HSE06 gives C1 F1 Fr1 O3 Pb1 (P-6m2) a me* of 0.52 mₑ.

rMS-RPBEl gives a neutral Te vacancy (site 1 of 3) in a sheet of WMoSeTe3 (36-atom cell, from the pure elements) (remark: doubtful: it includes the strain energy of another functional's geometry) an energy of formation of 2.59 eV.

r2SCAN predicts that a neutral Li-on-Al antisite in Li2PtAl (F-43m) (64-atom cell, from the pure elements) has an energy of formation of 1.07 eV.

OFR2 gives As2 C2 Mn1 Ti3 (P3m1) a DOS within ~0.4 eV of EF of 0.441 states/eV per atom, a spin polarisation in the vicinity of the Fermi level of -4.50 % and a maximum atom-resolved spin moment of 2.126 Bohr magnetons.

r2SCAN predicts that Cl_S (site 2 of 3) in S3 V2 (P-1) (substitution level 1/18) has a DOS within ~0.4 eV of EF of 0.415 states/eV per atom, a spin polarisation in the vicinity of the Fermi level of 94.57 %, a net spin magnetic moment per cell of 25 Bohr magnetons and a maximum atom-resolved spin moment of 2.040 Bohr magnetons.

r²SCAN+SOC predicts that Zn_Hg in Hg2 Rh1 (P4/mmm) (substitution level 1/16) (remark: doubtful: it includes the strain energy of another functional's geometry) has a substitutional energy of -0.18 eV.

r2SCAN predicts that Hf1 Pt1 Zn1 (P-62m) has a DOS within ~0.4 eV of EF of 0.553 states/eV per atom.

PET-MAD-S 1.6 (machine-learned potential) gives Ba3Ru4Ga4 (I-43m) a bulk modulus K of 69 GPa.